trigonal ordered Ge0.5Si0.5C in P3m1, neutral vacancy on the C sublattice (next to 4 Ge), 32-atom simulation cell, with respect to the elemental phases by PBE+D3(BJ) (remark: doubtful: it includes the strain energy of another functional's geometry) => ΔEf 2.02 eV
GaAl2BAs4 in Cm, neutral Al vacancy (site 1 of 2), 32-atom cell, from the pure elements by r2SCAN (remark: doubtful) => ΔEf 3.17 eV
rocksalt PbSe, neutral Se-on-Pb antisite, 32-atom host supercell, Pb-rich regime by PBE => ΔEf 3.77 eV
orthorhombic RuB2 in Pmmn, neutral vacancy on the B sublattice, 24-atom host supercell, Ru-rich regime by r2SCAN => ΔEf 0.75 eV
monoclinic ordered Al1.5Ga0.5O3 in Cm, neutral vacancy on the O sublattice (site 2 of 6), 30-atom simulation cell, with respect to the elemental phases by r2SCAN => ΔEf 6.42 eV
hexagonal Ta5Si3 in P63/mcm, neutral Si vacancy, 32-atom cell, Ta-rich by PBE (remark: doubtful: it includes the strain energy of another functional's geometry) => ΔEf 1.95 eV
trigonal Ga2AlP3 in P3m1, neutral P-on-Ga antisite (site 2 of 2), 24-atom simulation cell, with respect to the elemental phases by PET-OMat-S (machine-learned potential) => ΔEf 2.42 eV
orthorhombic ordered W0.125Mo0.875N in Pmm2, neutral vacancy on the Mo sublattice (site 1 of 5), 32-atom simulation cell, with respect to the elemental phases by r2SCAN => ΔEf 1.08 eV
trigonal ordered GaTe0.75S0.25 in P3m1, neutral Te-on-S antisite, biaxially strained by -2% in the (0001) plane, supercell of 32 atoms, pure-element chemical potentials by r2SCAN (remark: doubtful: it includes the strain energy of another functional's geometry) => ΔEf 0.52 eV
hexagonal ZrTaNb2N4 in P-6m2, neutral vacancy on the Zr sublattice, 32-atom simulation cell, with respect to the elemental phases by MACE-MPA-0 (machine-learned potential) => ΔEf 2.14 eV
orthorhombic ordered Ge0.375Si0.625 in Cmm2, neutral vacancy on the Ge sublattice (next to 1 Ge and 3 Si), 32-atom host supercell, Ge-rich regime by SCAN (remark: doubtful: it includes the strain energy of another functional's geometry) => ΔEf 3.71 eV
NbWTe4 in P-6m2, neutral W interstitial, 24-atom cell, from the pure elements by rev-vdW-DF2 => ΔEf 2.42 eV